DFT results

1. Mn6ZnSn [Pm]: PBEsol+DMFT largest long-lived d-shell local moment in the paramagnetic state 2.165 μ_B, maximum equal-time d-shell moment 2.789 μ_B
2. Zr₂CrWN₄ [C2/m, monoclinic], lattice parameters set to Zr₂TiWN₄ values: PBEsol+DMFT largest long-lived d-shell local moment in the paramagnetic state 2.681 μ_B, maximum equal-time d-shell moment 2.934 μ_B